Calculated properties

Task: estimate the RPBE result for a (001)-oriented GeSiN2O surface (space group P2_1, No. 4) (9.7 Å thick layer).
Answer: ionization potential (IP) 6.3 eV